DFT results

[Boltzmann equation in r2SCAN] Br1 N2 Sm1 Th1 in P3m1, trigonal, temperature: 300: average κL at room temperature (BTE, r2SCAN) = 8.40 W m⁻¹ K⁻¹, r2SCAN phonon thermal conductivity κph in the direction of poorest heat conduction at room temperature = 2.18 W m⁻¹ K⁻¹, lattice thermal conductivity anisotropy κ_max/κ_min at room temperature (r2SCAN) = 5.3, mean relative phonon linewidth at room temperature (r2SCAN) = 1.2 %, coherence fraction κC/(κP + κC) at room temperature from r2SCAN BTE calculations = 1 %
[Boltzmann equation in r2SCAN+rVV10] Ba1 Ho2 S4 in Pnma, orthorhombic: average κL at room temperature (BTE, r2SCAN) = 3.67 W m⁻¹ K⁻¹, κ_lat along the lowest-conductivity axis (T = 300 K, BTE, r²SCAN) = 2.68 W m⁻¹ K⁻¹, proportion of κ_lat due to interband phonon tunnelling at room temperature (r2SCAN with vdW interactions) = 5 %, r2SCAN+vdW average phonon linewidth-to-frequency ratio at room temperature = 1.6 %, κL anisotropy (max/min) at room temperature from the r²SCAN phonon BTE = 2.07
[Boltzmann equation in r2SCAN] RuPS in P21/c: average κL at room temperature (BTE, r2SCAN) = 38.85 W m⁻¹ K⁻¹
[Boltzmann equation in r2SCAN+rVV10] I1 O1 Tb1 in P4/nmm, tetragonal, temperature: 300: average κL at room temperature (BTE, r2SCAN) = 6.91 W m⁻¹ K⁻¹, κ_lat along the lowest-conductivity axis (T = 300 K, BTE, r²SCAN) = 0.76 W m⁻¹ K⁻¹, ratio of the largest to the smallest principal lattice thermal conductivity at room temperature in r2SCAN with van der Waals interactions = 13.2, r2SCAN+vdW average phonon linewidth-to-frequency ratio at room temperature = 1.4 %, coherence fraction κC/(κP + κC) at room temperature from r2SCAN BTE calculations = 1 %